Simulation summary

r2SCAN with HSE06's shift run on amorphous La60Ti29Si11 oxide (remark: a learned potential made the glass) finished: calculated Tauc gap = 4.76 eV, refractive index (633 nm) = 2.065
r2SCAN with HSE06's shift run on amorphous Al46Hf21Ti18Zr15 oxide (remark: a learned potential made the glass) finished: calculated Tauc gap = 4.57 eV, refractive index (633 nm) = 1.962
r2SCAN with HSE06's shift run on glassy hafnium aluminum zirconium oxynitride (Al/(Hf+Al+Zr) = 0.22, Zr/(Hf+Al+Zr) = 0.06, N/(N+O) = 0.06) (remark: a learned potential made the glass) finished: calculated Tauc gap = 4.72 eV, refractive index (633 nm) = 2.078
r2SCAN with HSE06's shift run on glassy aluminum hafnium oxynitride (Hf/(Al+Hf) = 0.46, N/(N+O) = 0.17) (remark: a learned potential made the glass) finished: calculated Tauc gap = 4.64 eV, refractive index (633 nm) = 1.981
r2SCAN with HSE06's shift run on glassy hafnium yttrium oxynitride (Y/(Hf+Y) = 0.33, N/(N+O) = 0.22) (remark: a learned potential made the glass) finished: calculated Tauc gap = 3.66 eV, refractive index (633 nm) = 2.207
r2SCAN with HSE06's shift run on glassy Al0.72Sr0.28O1.36 (remark: a learned potential made the glass) finished: calculated Tauc gap = 5.30 eV, refractive index (633 nm) = 1.673
r2SCAN with HSE06's shift run on glassy Te0.51Se0.28Ge0.21 (remark: a learned potential made the glass; this method failed a lab check: Tauc gap, between like materials) finished: calculated Tauc gap = 0.880 eV
r2SCAN with HSE06's shift run on glassy hafnium aluminum lanthanum oxynitride (Al/(Hf+Al+La) = 0.26, La/(Hf+Al+La) = 0.26, N/(N+O) = 0.11) (remark: a learned potential made the glass) finished: calculated Tauc gap = 4.37 eV, refractive index (633 nm) = 2.054
r2SCAN with HSE06's shift run on amorphous As37Se46Te17 (remark: a learned potential made the glass; this method failed a lab check: Tauc gap, between like materials) finished: calculated Tauc gap = 1.36 eV
r2SCAN with HSE06's shift run on amorphous Zr53Nb47 oxide (remark: a learned potential made the glass) finished: calculated Tauc gap = 4.26 eV, refractive index (633 nm) = 2.236
r2SCAN with HSE06's shift run on glassy Zr0.59Si0.41Ox (remark: a learned potential made the glass) finished: calculated Tauc gap = 5.47 eV, refractive index (633 nm) = 1.884
r2SCAN with HSE06's shift run on glassy Al0.66B0.24Si0.1O1.55 (remark: a learned potential made the glass) finished: calculated Tauc gap = 6.20 eV, refractive index (633 nm) = 1.627
r2SCAN with HSE06's shift run on glassy Te0.58Se0.32Ge0.1 (remark: a learned potential made the glass; this method failed a lab check: Tauc gap, between like materials) finished: calculated Tauc gap = 0.683 eV
r2SCAN with HSE06's shift run on glassy Ti0.69Hf0.23Zr0.08Ox (remark: a learned potential made the glass) finished: calculated Tauc gap = 4.03 eV, refractive index (633 nm) = 2.371
r2SCAN with HSE06's shift run on melt-quenched amorphous silicon aluminum boron oxide (Al/(Si+Al+B) = 0.26, B/(Si+Al+B) = 0.25) (remark: a learned potential made the glass) finished: calculated Tauc gap = 6.92 eV, refractive index (633 nm) = 1.506
r2SCAN with HSE06's shift run on amorphous Sb58Te27Se15 (remark: a learned potential made the glass; this method failed a lab check: Tauc gap, between like materials) finished: calculated Tauc gap = 0.410 eV